ordered inverse spinel SnZn₂O₄ (P4₁22), B interstitial; DD-RSH-CAM (remark: this charge state isn't settled); distance from the B atom to its nearest neighbour, O (charge +3) 1.38 Å